Q: What does DFT (r2SCAN) give for a neutral Zn vacancy (site 2 of 3) in MgPd6Zn5 in Cmmm (36-atom cell)?
A: The DOS within ~0.4 eV of EF is 0.226 states/eV per atom.

Q: What does MS1 give for a neutral N vacancy in Cr3N2 in R-3c (40-atom cell) (remark: doubtful: the average over energy may be far from the value at the Fermi level itself, and can even change the other way)?
A: The DOS within ~0.4 eV of EF is 0.949 states/eV per atom.

Task: estimate the TM result for Ru substituting for Mo in MoP2 in Cmc21 (1 in 12).
Answer: DOS within ~0.4 eV of EF 0.193 states/eV per atom

Task: estimate the hybrid DFT (HSE06) result for CrAu6In in P4/mmm (remark: not the ground state).
Answer: DOS within ~0.4 eV of EF 0.288 states/eV per atom, spin polarization near EF 7.94 % and maximum atom-resolved spin moment 4.161 μB

Q: What does GAM give for Sb at the W position (site 3 of 3) in V2W3C2N3 in P3m1 (1 out of 12)?
A: The DOS within ~0.4 eV of EF is 0.297 states/eV per atom.

Task: estimate the optPBE-vdW result for Ta at the vanadium position (next to 12 Co) in V3Co7 in C2/m (1 out of 9).
Answer: DOS within ~0.4 eV of EF 1.004 states/eV per atom

Q: What does DFT (r2SCAN) give for a neutral N vacancy defect (site 3 of 3) in Ti3CrN4 in Pmmm (supercell of 32 atoms)?
A: The DOS within ~0.4 eV of EF is 0.414 states/eV per atom, the spin polarization near EF is -0.95 % and the maximum atom-resolved spin moment is 2.553 μB.

Task: estimate the r2SCAN+D3(BJ)-ATM result for a neutral Zr vacancy defect (site 1 of 2) in CaSc2Zr3N6 in P-1 (supercell of 36 atoms).
Answer: DOS within ~0.4 eV of EF 0.122 states/eV per atom

Task: estimate the rev-vdW-DF2 result for Ba at the Sr position in Sr2CaAl9 in R-3m (1 out of 8).
Answer: DOS within ~0.4 eV of EF 0.399 states/eV per atom

Q: What does optB88-vdW give for Nb substituting for Zr in Zr2PdAl3 in R-3m (1 in 8)?
A: The DOS within ~0.4 eV of EF is 0.850 states/eV per atom.

Q: What does SCAN give for Ba2C2Br in C2/c (remark: doubtful: the average over energy may be far from the value at the Fermi level itself, and can even change the other way)?
A: The DOS within ~0.4 eV of EF is 0.366 states/eV per atom.

Q: What does DFT (PBEsol) give for neutral Sb on the Y site (next to 3 Sb and 3 Te) in Y8Sb3PTe4 in R-3m (supercell of 32 atoms)?
A: The DOS within ~0.4 eV of EF is 0.398 states/eV per atom.

Q: What does DFT (PBEsol) give for W substituting for Ta in TaNbMoP3 in P3m1 (1 in 4)?
A: The DOS within ~0.4 eV of EF is 0.369 states/eV per atom.

Q: What does DFT (PBEsol) give for Mo at the Mn position in Mn2Ga5 in P4/mbm (1 out of 12)?
A: The DOS within ~0.4 eV of EF is 0.451 states/eV per atom, the spin polarization near EF is -16.36 %, the net magnetic moment of the simulation cell (spin only) is 23.4 μB and the maximum atom-resolved spin moment is 2.470 μB.

Task: estimate the OFR2 result for a neutral Ta vacancy defect in TaWMo3N5 in P3m1 (supercell of 40 atoms).
Answer: DOS within ~0.4 eV of EF 0.473 states/eV per atom

Q: What does N12 give for Mg2ZnIn8 in P4/mmm?
A: The DOS within ~0.4 eV of EF is 0.439 states/eV per atom.